{"compound": "rhombohedral ordered ScTe0.5S0.5", "space_group": "R3m", "method": "v2-sregTM", "D(E) averaged from about 0.2 eV below to about 0.2 eV above EF [states/eV per atom]": 0.236, "average Fermi velocity [10⁵ m/s]": 2.784}
{"compound": "tetragonal BaCu2P2", "space_group": "I4/mmm", "method": "DFT-PBEsol", "D(E) averaged from about 0.2 eV below to about 0.2 eV above EF [states/eV per atom]": 0.487, "isotropic shear modulus μ (Hill approximation) [GPa]": 40.38, "isotropic Young's modulus in the Voigt–Reuss–Hill (VRH) scheme [GPa]": 102.8, "elastic stiffness constant C11 [GPa]": 160.3, "elastic stiffness constant C12 [GPa]": 27.71, "elastic stiffness constant C13 [GPa]": 60.41}
{"compound": "orthorhombic Ti3TaW4", "space_group": "Cmm2", "system": "(100) slab, 4.7 Å thick film", "method": "DFT-r2SCAN", "D(E) averaged from about 0.2 eV below to about 0.2 eV above EF [states/eV per atom]": 1.023}
{"compound": "orthorhombic Ti5Te", "space_group": "Cmmm", "system": "(100) slab, 4.0 Å thick film", "method": "DFT-PBEsol", "D(E) averaged from about 0.2 eV below to about 0.2 eV above EF [states/eV per atom]": 1.538}
{"compound": "tetragonal CaRuAsF", "space_group": "P4/nmm", "method": "DFT-PBEsol", "D(E) averaged from about 0.2 eV below to about 0.2 eV above EF [states/eV per atom]": 0.241}
{"compound": "orthorhombic NbNiAs", "space_group": "Pnma", "system": "(001) slab, 14.4 Å thick film", "method": "r2SCAN+rVV10", "D(E) averaged from about 0.2 eV below to about 0.2 eV above EF [states/eV per atom]": 0.506}
{"compound": "Mg3Ir2CuIn3", "space_group": "P-62m", "method": "vdW-DF-cx", "remark": "doubtful", "D(E) averaged from about 0.2 eV below to about 0.2 eV above EF [states/eV per atom]": 0.436}
{"compound": "tetragonal CaMgAu2", "space_group": "P4/mmm", "system": "(110) slab, 4.8 Å thick film", "method": "DFT-HSE06", "remark": "doubtful", "D(E) averaged from about 0.2 eV below to about 0.2 eV above EF [states/eV per atom]": 0.620}
{"compound": "monoclinic Y3FeAg", "space_group": "P2_1/m", "system": "(010) slab, 5.7 Å thick film", "method": "DFT-r2SCAN", "D(E) averaged from about 0.2 eV below to about 0.2 eV above EF [states/eV per atom]": 0.883}
{"compound": "tetragonal Nb6PtGa", "space_group": "I4/mmm", "system": "(100) slab, 7.1 Å thick film", "method": "DFT-HSE06", "D(E) averaged from about 0.2 eV below to about 0.2 eV above EF [states/eV per atom]": 0.812}
{"compound": "Ti2Sn2SSe7", "space_group": "Cm", "system": "sheet, 2 layers", "method": "DFT (LDA)", "D(E) averaged from about 0.2 eV below to about 0.2 eV above EF [states/eV per atom]": 0.256}
{"compound": "NbNiSi", "space_group": "Pnma", "system": "(100) surface, 9.3 Å film", "method": "DFT-r2SCAN", "D(E) averaged from about 0.2 eV below to about 0.2 eV above EF [states/eV per atom]": 0.660}